Calculated properties

| compound | symmetry | case | theory | result | measured |
|---|---|---|---|---|---|
| Cl$_{7}$HfNbS | C2 | - | r2SCAN+rVV10 | calculated electronic band gap 1.48 eV | - |
| Bi$_{2}$Br$_{4}$O$_{2}$Pt | C2/m | - | r2SCAN+rVV10 | energy above the lowest-energy combination of other phases 39 meV atom⁻¹ | - |
| InNa$_{3}$O$_{8}$V$_{2}$ | C2/m | - | DFT (r2SCAN) | D$_{calc}$ 3.71 g/cm3; energy above the lowest-energy combination of other phases -27 meV atom⁻¹; cohesive energy 5.06 eV/atom | - |
| vulcanite CuTe | Pmmn | - | r2SCAN+rVV10 | D$_{calc}$ 6.99 g/cm3; energy above the lowest-energy combination of other phases -18 meV atom⁻¹; cohesive energy 3.39 eV/atom; total DOS at the Fermi energy 0.35 per eV per atom | density = 7.09 g/cm³ (orthorhombic, 298 K), cohesive energy = 578 kJ/mol (heats of formation) |
| LuO$_{3}$Ru | Pnma | - | DFT (r2SCAN) | largest local moment 0.59 Bohr magnetons; magnetisation μ$_{0M}$ 0.00 T; energy of the lowest non-ferromagnetic order relative to the ferromagnetic state -1.9 meV per magnetic atom | - |
| B$_{2}$NiTi$_{3}$ | Pmmm | - | DFT (PBE) | D$_{calc}$ 5.31 g/cm3; energy above the lowest-energy combination of other phases 44 meV atom⁻¹; cohesive energy 6.17 eV/atom; total DOS at the Fermi energy 0.73 per eV per atom | - |
| ScZnPS | P63mc | - | r2SCAN+rVV10 | E$_{form}$ -1.31 eV/atom | - |
| Ge$_{5}$La$_{2}$Pt$_{3}$ | Ibam | - | DFT (r2SCAN) | D$_{calc}$ 10.38 g/cm3; energy above the lowest-energy combination of other phases -5 meV atom⁻¹; cohesive energy 5.36 eV/atom; total DOS at the Fermi energy 0.31 per eV per atom | - |
| Na3Cr3TiO8 | R-3m | - | r2SCAN+U | largest local moment 2.44 Bohr magnetons; magnetisation μ$_{0M}$ 0.00 T; energy of the lowest non-ferromagnetic order relative to the ferromagnetic state -17 meV per magnetic atom | - |
| Li$_{3}$O$_{2}$Tl | C2 | - | r2SCANh | volume 11.9 A^3/atom | - |
| Ca$_{8}$Mn$_{2}$S$_{7}$Se$_{3}$ | R-3m | - | r2SCAN+rVV10 | E$_{form}$ -2.14 eV/atom | - |
| Ba5Ga5Sn | P-6m2 | - | DFT (r2SCAN) | magnetic moment 0.00 μB per atom | - |
| Na3CoO4 | P-1 | - | DFT (r2SCAN) | volume 13.1 A^3/atom | - |
| Ge$_{5}$K$_{3}$Ni | R32 | - | DFT (r2SCAN) | D$_{calc}$ 3.72 g/cm3; energy above the lowest-energy combination of other phases 94 meV atom⁻¹; cohesive energy 3.11 eV/atom; total DOS at the Fermi energy 0.32 per eV per atom | - |
| Cl$_{6}$CuRb$_{2}$Rh | Cc | non-spin-polarized | HSEsol | calculated minimum direct band gap 2.32 eV; D$_{calc}$ 3.79 g/cm3 | - |
| TiMnB4 | P6/mmm | - | DFT (r2SCAN) | E$_{form}$ -0.72 eV/atom | - |